Within revPBE, cubic perovskite HfCaO3 is found to have a volume of 14.0 Å³/atom.